Task: estimate the rev-vdW-DF2 result for the reaction AlHBr2* → AlHBr* + Br* on Al/Sc-terminated Al3Sc(111) (remark: the saddle has no imaginary mode on a rigid slab; the saddle is mainly another motion than the bond's breaking).
Answer: Al-Br distance in the transition state (breaking bond) 2.48 Å, net Bader charge on the adsorbate in the transition state -0.77 e and zero-point correction to the forward barrier 0.01 eV